Computed values

formula  symmetry  case  theory  remark  total magnetic moment per atom [μB per atom]
KCoGaF6  P312  -  DFT-PBEsol  -  0.33
Ti3PbO  Pm-3m  -  DFT-HSE06  -  0.99
Hf2Fe2Ir4CoNi3Ga4  Fmm2  -  DFT-r2SCAN  -  0.47
AuCuFe2O4  P-6m2  (0001) biaxial strain, ε = -2.4%  LAK  -  1.25
RuCrSb2  Pmc21  magnetic configuration: parallel  WC  -  0.71
WMoCo  P3m1  -  mBEEF  -  0.54
IrNi3Cu4  I4/mmm  under 15 GPa  GAM  -  0.23
CrP2Se6  R3  (0001) biaxial strain, ε = +3%  GAM  -  0.22
GdCoSn2  Cmmm  -  DFT-PBEsol  -  1.75
Zr2IrCo  R-3m  +0.75% [110]/[001] shear strain  DFT-HSE06  -  0.00
RhCo6Pt  P-6m2  -  LAK  -  1.57
CrFe2Ni9  P4/mmm  -  PBEsol+SOC  -  1.00
LaNd2SnO  P4/mmm  (001) biaxial strain, ε = +1%  DFT-HSE06  doubtful: the run may have ended in a false, metastable or unconverged electronic or spin state  1.58
europium(III) bromide (EuBr3)  Cmcm  -  rev-vdW-DF2  -  1.51
WMn2AlB4  Pmmm  -  DFT (LDA)  -  0.22
NpSi3  P4/mmm  +2.4% biaxial strain in the (001) plane, other dimensions held  DFT-r2SCAN  -  0.00